First-principles data

r2SCAN+SOC gives TiNbIr2SiGe [#187] (superlattice with 2/2 periodicity) a calculated electronic band gap of 0.00 eV.

MACE-MPA-0 (machine-learned potential) predicts that CoCuAuNi2 [#99] (superlattice with 1/1 periodicity) has an enthalpy of formation of 0.12 eV/atom.

HSE06 gives YLuTa2N4 [P-3m1] (1 + 1 superlattice) (remark: doubtful: it includes the strain energy of another functional's geometry) an enthalpy of formation of -1.62 eV/atom.

HSE06 predicts that Ag2ScAlO4 [#10] (superlattice with 1/1 periodicity) has a ρ_calc of 5.886 g/cm³, a mean NN distance of 1.990 angstrom, a length of lattice vector a of 5.302 angstrom, a length of lattice vector b of 3.053 angstrom, a lattice parameter c of 6.389 angstrom and a conventional unit cell angle β of 106.4 °.

PBEsol gives Ta4Nb2Mo3W3 [R-3m] (2 + 2 superlattice) an enthalpy of formation of 0.05 eV/atom.

WC predicts that LaAgCdP2 [#156] has a calculated electronic band gap of 0.69 eV.

rev-vdW-DF2 gives an isolated sheet of MgSnSi2O6 (parallel-stacked bilayer, Sn on top of Mg) an interlayer binding energy of the bilayer of 0.265 J/m^2.

PBEsol+DMFT predicts that Ti2Cu3Ag3 [#25] (superlattice with 1/1 periodicity) has a largest persistent d-electron local moment in the paramagnet of 0.385 μ_B, a largest instantaneous d-electron local moment of 1.742 μ_B and a ratio of the quasiparticle effective mass to the band mass of 1.277.

HSE06 gives InBr [Fm-3m] a direction-averaged hole mass mh (harmonic mean) of 0.310 mₑ.

AM05 predicts that Mo4AlRuN2 [#187] (superlattice with 2/2 periodicity) (remark: doubtful: it includes the strain energy of another functional's geometry) has an enthalpy of formation of -0.36 eV/atom.

mBEEF predicts that NbW2Al [P4/mmm] (remark: doubtful: it includes the strain energy of another functional's geometry) has an enthalpy of formation of 0.07 eV/atom.

r2SCAN gives SrCaAg2AsP [#156] (superlattice with 1/1 periodicity) a direction-averaged hole mass mh (harmonic mean) of 0.067 mₑ, an arithmetic mean of the Voigt and Reuss shear moduli of 36.26 GPa, a Young's modulus E in the Hill approximation of 90.90 GPa, a polycrystalline Poisson's ratio ν (Hill average) of 0.253, a longitudinal sound speed in the polycrystalline material of 4.491 km s⁻¹ and a shear sound speed (polycrystalline) of 2.581 km s⁻¹.